First-principles data

We ran PBEsol on rescaled RPBE geometries on interstitial S in Co (Fm-3m) (ferromagnetic, most stable site, S next to 6 Co, S taken from S2 gas) (remark: not checked against measurements) and found that its solution energy without ZPE correction is 0.68 eV and its dissolution energy with RPBE zero-point correction is 0.73 eV.